transition-state theory with Eckart tunneling on CCSD(T)//ωB97X-D3(BJ) predicts that the gas-phase ligand exchange via proton transfer Al(CH3)2Cl + (CH3)2NNH2 → Al(CH3N(CH3)NH)(CH3)Cl + CH4 (remark: the same calculation in ωB97M-V missed its lab check on rates) has a log₁₀[k_∞(100 °C)/(cm³ molec⁻¹ s⁻¹)] of -17.3, a log₁₀[k_∞(200 °C)/(cm³ molec⁻¹ s⁻¹)] of -17.0, a log₁₀[k_∞(300 °C)/(cm³ molec⁻¹ s⁻¹)] of -16.7 and a log₁₀[k_∞(400 °C)/(cm³ molec⁻¹ s⁻¹)] of -16.5.

transition-state theory with Eckart tunneling on PBE0-D3(BJ)//ωB97X-D3(BJ) gives the gas-phase protolysis Ti(CH3O)Br3 + CH3OH → Ti(CH3O)2Br2 + HBr (remark: the same calculation in ωB97M-V missed its lab check on rates) a log₁₀[k_∞(100 °C)/(cm³ molec⁻¹ s⁻¹)] of -16.2, a log₁₀[k_∞(200 °C)/(cm³ molec⁻¹ s⁻¹)] of -15.8, a log₁₀[k_∞(300 °C)/(cm³ molec⁻¹ s⁻¹)] of -15.5 and a log₁₀[k_∞(400 °C)/(cm³ molec⁻¹ s⁻¹)] of -15.3.